We ran r²SCAN+rVV10 on monoclinic sodium thallium gadolinium iodide (Na₂TlGdI₆) (C2) and found that its mean Bader charge on sodium atoms is 0.86 e, its mean Bader charge on thallium atoms is 0.62 e, its mean Bader charge on gadolinium atoms is 1.89 e and its mean Bader charge on iodine atoms is -0.71 e.
We ran r2SCAN on orthorhombic intermetallic Sr₂Au (Cmc2₁) and found that its mean Bader charge on strontium atoms is 1.05 e and its mean Bader charge on gold atoms is -2.10 e.
When tetragonal intermetallic SrIrZn₃ (P4/nmm) is calculated with r2SCAN, the mean Bader charge on strontium atoms is 1.41 e, the mean Bader charge on iridium atoms is -1.49 e and the mean Bader charge on zinc atoms is 0.03 e.
When LaAuO3 (P21/m) is calculated with r2SCAN, the mean Bader charge on lanthanum atoms is 2.19 e, the mean Bader charge on gold atoms is 1.13 e and the mean Bader charge on oxygen atoms is -1.11 e.
When BaAg4Sb3 (P4/mmm) is calculated with r²SCAN+rVV10, the mean Bader charge on barium atoms is 1.32 e, the mean Bader charge on silver atoms is -0.07 e and the mean Bader charge on antimony atoms is -0.34 e.
We ran r²SCAN+U+rVV10 on trigonal MnSiF₆·6H₂O (P3̄) and found that its mean Bader charge on manganese atoms is 1.63 e, its mean Bader charge on hydrogen atoms is 0.64 e, its mean Bader charge on silicon atoms is 3.41 e, its mean Bader charge on oxygen atoms is -1.26 e and its mean Bader charge on fluorine atoms is -0.86 e.
When hexagonal intermetallic Ca₂Pt₉Ga₆ (P6/mmm) is calculated with r2SCAN, the mean Bader charge on calcium atoms is 1.50 e, the mean Bader charge on platinum atoms is -0.78 e and the mean Bader charge on gallium atoms is 0.68 e.
We ran r2SCAN on orthorhombic barium manganese nitride (BaMnN₃) (Cmcm) and found that its mean Bader charge on barium atoms is 1.50 e, its mean Bader charge on manganese atoms is 1.37 e and its mean Bader charge on nitrogen atoms is -0.96 e.
When orthorhombic KNdC₂O₆ (Pmn2₁) is calculated with r2SCAN, the mean Bader charge on potassium atoms is 0.89 e, the mean Bader charge on neodymium atoms is 2.34 e, the mean Bader charge on carbon atoms is 2.35 e and the mean Bader charge on oxygen atoms is -1.32 e.
When monoclinic intermetallic Ba₃In₄Sn₇ (C2/m) is calculated with r2SCAN, the mean Bader charge on barium atoms is 1.24 e, the mean Bader charge on indium atoms is -0.14 e and the mean Bader charge on tin atoms is -0.45 e.
When Cs2Li12Te7 (P-3) is calculated with r²SCAN+rVV10, the mean Bader charge on cesium atoms is 0.70 e, the mean Bader charge on lithium atoms is 0.88 e and the mean Bader charge on tellurium atoms is -1.71 e.
When Fe2VO4 (C2/m) is calculated with r²SCAN+U, the mean Bader charge on iron atoms is 1.63 e, the mean Bader charge on vanadium atoms is 1.97 e and the mean Bader charge on oxygen atoms is -1.31 e.
When CrPt2Cu (P4/mmm) is calculated with r2SCAN, the mean Bader charge on chromium atoms is 1.09 e, the mean Bader charge on platinum atoms is -0.69 e and the mean Bader charge on copper atoms is 0.29 e.
When monoclinic platinum copper boride (Pt₃CuB) (C2/m) is calculated with r2SCAN, the mean Bader charge on platinum atoms is -0.31 e, the mean Bader charge on copper atoms is 0.40 e and the mean Bader charge on boron atoms is 0.53 e.
When trigonal RbK₂GdAs₂O₈ (P3̄m1) is calculated with r2SCAN, the mean Bader charge on rubidium atoms is 0.88 e, the mean Bader charge on potassium atoms is 0.86 e, the mean Bader charge on gadolinium atoms is 2.24 e, the mean Bader charge on arsenic atoms is 2.81 e and the mean Bader charge on oxygen atoms is -1.31 e.
When monoclinic intermetallic BaSrIr (P2₁/m) is calculated with r²SCAN+rVV10, the mean Bader charge on barium atoms is 0.70 e, the mean Bader charge on strontium atoms is 0.84 e and the mean Bader charge on iridium atoms is -1.54 e.